Computed values

HfNiGa (P-62m, no. 189), (10-10) surface, HfNiGa-terminated, with Ga beneath by DFT-r2SCAN => vacuum work function 4.5 eV
D019 WCo3 (P63/mmc), dilute P solute by DFT-r2SCAN (remark: it replaces Co; with a chemical potential of 0.0 eV for the replaced atom) => solution energy referenced to the solute's elemental chemical potential -0.49 eV
wurtzite AlN (P63mc), Be on Al's site next to Be on Al's site by DFT-HSE06 (remark: the host may rearrange around Be_Al–Be_Al(+1)) => metastable charge-state transition level (1+/0) referenced to the VBM 0.90 eV, metastable charge-state transition level (1+/0) under the CBM 4.70 eV
HfZrO4 (Pc), W on Hf's site next to a vacancy of Zr, an ordered alloy by PBE0 (remark: some electrons of W_Hf–v_Zr(-7) may be the host's own; W_Hf–v_Zr(-7) may not be converged; a level of W_Hf–v_Zr may be missing) => metastable charge-state transition level (6−/7−) referenced to the VBM 5.74 eV